Simulation summary

r2SCAN run on MgV4GaC2(11-20) surface [P-6m2], 7.3 Å film finished: average DOS within approximately ±0.2 eV of the Fermi level = 0.730 states/eV per atom
PBEsol run on ordered Hf0.25Zr0.5Ti0.25N(11-20) surface [P-6m2], 4.6 Å film finished: specific surface energy = 2.76 J m-2
HSEsol run on Y3AsS2 [Immm], (100) surface, 3.9 Å film finished: average DOS within approximately ±0.2 eV of the Fermi level = 0.623 states/eV per atom
r²SCAN+D3(BJ) run on Ti2Sn(001) surface [Cmcm], 6.6 Å film finished: average DOS within approximately ±0.2 eV of the Fermi level = 1.678 states/eV per atom
HISS run on Be2Zn3SSe4(010) surface [Cm], 5.7 Å film finished: IP = 6.79 eV
r²SCAN+SOC run on ordered In0.4Al0.6P0.2As0.8 [P1], Si on the P site, 1 in 4 (remark: doubtful: it includes the strain energy of another functional's geometry) finished: substitutional energy = 2.37 eV
HISS run on Ta8Zn, (110) slab, about 14 Å thick, with Nb for the outermost Ta finished: average DOS within approximately ±0.2 eV of the Fermi level = 0.714 states/eV per atom
LDA run on MgTl2SiTe4(100) surface [I-42m], 4.2 Å film finished: calculated bandgap = 0.90 eV